Calculated properties

Formula  System  Method  Average in-plane normal stress (+ tensile, − compressive) [GPa]
beta-quartz SiO2  +2% (11-20) biaxial strain  r2SCAN  4.494